With MACE-MPA-0 (machine-learned potential), we obtain for Fe$_{2}$Ni$_{2}$PdPt$_{3}$ (Pmm2) (-1.6% strain applied along the [001] axis) an energy relative to the unstrained cell of 1.811 meV/atom and a uniaxial stress, positive in tension of -2.569 GPa.